monoclinic La₆Sb₃Se₂S (C2/m)
functional: optB88-vdW
density of electronic states g(E) within roughly 0.4 eV on either side of the Fermi level: 0.491 states/eV per atom

alpha-Zr
functional: vdW-DF-C09
density of electronic states g(E) within roughly 0.4 eV on either side of the Fermi level: 1.179 states/eV per atom